Computed values

InTaO4 in Pnc2, neutral Ta-on-In antisite, 24-atom cell | r2SCAN meta-GGA | mean outward displacement of first-shell atoms from the defect site -0.101 Å | largest displacement of a host atom 0.166 Å
Ta3Nb2N5 in P-6m2, neutral N vacancy (next to 3 Nb and 3 Ta), 40-atom cell | r2SCAN meta-GGA | mean outward displacement of first-shell atoms from the defect site 0.012 Å | largest displacement of a host atom 0.029 Å